La2Zn3Sn [Fmmm] was studied in DFT-r2SCAN, where its electrons per atom (filled shells, Sn 5s) equals 1.4, its band centre from the Fermi level (filled shells, Sn 5s) equals -7.49 eV, its electrons per atom (filled shells, Sn 5p) equals 3.4 and its band centre from the Fermi level (filled shells, Sn 5p) equals -2.11 eV.
Within DFT-r2SCAN, MgAl2(PO4)2(OH)2·8H2O [P-1] is found to have an electrons per atom (filled shells, O 2p) of 5.1 and a band centre from the valence band top (filled shells, O 2p) of -3.23 eV.
NaCeP2Se6 [#14] was studied in r²SCAN+rVV10, where its electrons per atom (filled shells, Ce 5d) equals 1.7, its electrons per atom (filled shells, Ce 4f) equals 1.2, its band centre from the valence band top (filled shells, Ce 4f) equals -0.16 eV, its electrons per atom (filled shells, P 3p) equals 3.0, its electrons per atom (filled shells, Se 4p) equals 4.5 and its band centre from the valence band top (filled shells, Se 4p) equals -2.70 eV.
AgMgCrCl6 [#163] was studied in r²SCAN+U, where its electrons per atom (filled shells, Ag 4d) equals 9.9, its band centre from the valence band top (filled shells, Ag 4d) equals -1.47 eV, its electrons per atom (filled shells, Cr 3d) equals 4.4, its band centre from the valence band top (filled shells, Cr 3d) equals -2.59 eV, its electrons per atom (filled shells, Cl 3p) equals 5.6 and its band centre from the valence band top (filled shells, Cl 3p) equals -2.57 eV.
Ca2Bi10O17 [#1] was studied in r²SCAN+rVV10, where its electrons per atom (filled shells, Bi 6s) equals 1.6, its band centre from the valence band top (filled shells, Bi 6s) equals -8.19 eV, its electrons per atom (filled shells, Bi 6p) equals 1.5, its band centre from the valence band top (filled shells, Bi 6p) equals -3.22 eV, its electrons per atom (filled shells, O 2p) equals 5.0 and its band centre from the valence band top (filled shells, O 2p) equals -2.18 eV.
Within DFT-r2SCAN, CaNiCu2Ga4 [#166] is found to have an electrons per atom (filled shells, Ga 4p) of 2.5 and a band centre from the Fermi level (filled shells, Ga 4p) of -3.59 eV.
Sc2Zn2Ga3 [#63] was studied in DFT-r2SCAN, where its electrons per atom (filled shells, Ga 4p) equals 2.9 and its band centre from the Fermi level (filled shells, Ga 4p) equals -2.96 eV.
Ba5Si8O21 [C2/c] was studied in DFT-r2SCAN, where its electrons per atom (filled shells, Ba 5p) equals 5.9, its band centre from the valence band top (filled shells, Ba 5p) equals -10.09 eV, its electrons per atom (filled shells, Si 3p) equals 0.9, its band centre from the valence band top (filled shells, Si 3p) equals -4.47 eV, its electrons per atom (filled shells, O 2p) equals 5.2 and its band centre from the valence band top (filled shells, O 2p) equals -2.51 eV.
VAsO2Br [#11] was studied in r²SCAN+U, where its electrons per atom (filled shells, V 3d) equals 3.5, its band centre from the valence band top (filled shells, V 3d) equals -0.89 eV, its electrons per atom (filled shells, As 4s) equals 1.5, its band centre from the valence band top (filled shells, As 4s) equals -8.36 eV, its electrons per atom (filled shells, As 4p) equals 1.7 and its band centre from the valence band top (filled shells, As 4p) equals -5.18 eV.
Within DFT-r2SCAN, HfPdGe [P21/m] is found to have an electrons per atom (filled shells, Hf 5d) of 3.0, a band centre from the Fermi level (filled shells, Hf 5d) of -2.89 eV, an electrons per atom (filled shells, Pd 4d) of 9.2, a band centre from the Fermi level (filled shells, Pd 4d) of -4.08 eV, an electrons per atom (filled shells, Ge 4s) of 1.3 and a band centre from the Fermi level (filled shells, Ge 4s) of -9.79 eV.
Sc4Ir3In [#123] was studied in DFT-r2SCAN, where its electrons per atom (filled shells, Sc 3d) equals 1.9, its band centre from the Fermi level (filled shells, Sc 3d) equals -2.77 eV, its electrons per atom (filled shells, Ir 5d) equals 8.1, its band centre from the Fermi level (filled shells, Ir 5d) equals -3.05 eV, its electrons per atom (filled shells, In 5s) equals 1.2 and its band centre from the Fermi level (filled shells, In 5s) equals -6.52 eV.
Within DFT-r2SCAN, Au12In5Si2 [#12] is found to have an electrons per atom (filled shells, Au 5d) of 9.6, a band centre from the Fermi level (filled shells, Au 5d) of -4.93 eV, an electrons per atom (filled shells, In 5s) of 1.4, a band centre from the Fermi level (filled shells, In 5s) of -5.55 eV, an electrons per atom (filled shells, In 5p) of 2.1 and a band centre from the Fermi level (filled shells, In 5p) of -3.95 eV.